## WS2, sheet
HSE06@PBE results
computed minimum direct band gap: 2.343 eV

## Ba2AlTaO6 [P4/mmm], +2% biaxial strain in the (001) plane, other dimensions held
HSE06@PBE results
computed minimum direct band gap: 3.125 eV